MgCdGe2As4 in I-4 / LDA (remark: doubtful: it includes the strain energy of another functional's geometry) / excess enthalpy over a mechanical mixture of I-42d CdGeAs2 and I-42d MgGeAs2 -1.107 meV per atom